DFT results

formula & case & method & remark & result \\
\hline
Os–Ir pair (neutral atoms, isolated) & lowest electronic state found & scalar-relativistic r2SCAN & - & highest occupied one-electron energy level at an internuclear separation of 1.6 Å -3.80 eV; highest occupied one-electron energy level at an internuclear separation of 1.8 Å -4.20 eV; highest occupied one-electron energy level at an internuclear separation of 2 Å -4.91 eV \\
H/Cu(111) at a coverage of 6.1 atoms/nm² & recoil ejection of CuH from the surface, kick along the outward normal to the group CuH as a whole with ligands that it shared with its neighbours, which has 9 Cu-Cu, 1 Cu-H and 2 H-Cu bonds to the surface and whose Cu lies 0.94 Å below the highest atom, 0.66 nm² cell at 0 K & r2SCAN molecular dynamics & this method missed its lab check on differences between elements' cohesive energies; it probably has to squeeze past another atom & threshold recoil energy (at which the Cu leaves as Cu) 5.22 eV \\